Calculated properties

Calculations on substitutional Si on the Hf site in o-hafnium(IV) oxide (space group No. 29) (ground-state configuration in each charge state) with DD-r2SCAN (remark: the supercell may bias an open shell's anisotropy; not checked against measurements) yield a slope of defect formation energy vs. (001) biaxial tensile strain, charge state +1, Fermi level at VBM of 41 meV/% and a strain coefficient of the formation energy for uniaxial stress along [100], tension positive, charge state q = +1, E_F = VBM of -61 meV/%.
With DFT-r2SCAN, we obtain for substitutional vanadium on the In site in bixbyite diindium trioxide (space group No. 206) (ground-state configuration in each charge state) (remark: the supercell may bias an open shell's anisotropy; not checked against measurements) a (dE_f/dε_∥)_min over orientations, (001) biaxial strain, tension positive, q = 0 of 72 meV/%, a max. slope of formation energy vs. (001) biaxial tensile strain across orientational variants of the defect, charge 0 of 76 meV/%, a strain sensitivity of the defect formation energy under [110] uniaxial tensile stress, signed minimum over orientations (q = 0) of 23 meV/% and a rate of change of the formation energy with uniaxial-stress tensile strain along [110], q = 0, highest value over orientations of 26 meV/%.
With DFT-r2SCAN, we obtain for Si on N's site in beta-Si3N4 (space group P63/m) (in its lowest form at each charge) (remark: the supercell may bias an open shell's anisotropy; not checked against measurements) a slope of defect formation energy vs. (001) biaxial tensile strain, charge state +2, Fermi level at VBM of -632 meV/%, a minimum ∂E_form/∂ε over orientations, uniaxial tension along [100] with lateral relaxation, charge state +2, Fermi level at E_v of -229 meV/% and an upper limit over orientations of the formation energy vs. tensile strain slope, uniaxial stress along [100], charge +2, Fermi energy at the valence band edge of -146 meV/%.
Calculations on a defect pair of an O monovacancy and substitutional C on the Si site in alpha-quartz silicon(IV) oxide (ground-state configuration in each charge state) with DFT-HSE06 (remark: the supercell may bias an open shell's anisotropy; depends on the cell's size; not checked against measurements) yield a slope of defect formation energy vs. (001) biaxial tensile strain, charge state -1, Fermi level at VBM of 43 meV/%, a minimum ∂E_form/∂ε over orientations, uniaxial tension along [100] with lateral relaxation, charge state -1, Fermi level at E_v of -74 meV/% and an upper limit over orientations of the formation energy vs. tensile strain slope, uniaxial stress along [100], charge -1, Fermi energy at the valence band edge of 79 meV/%.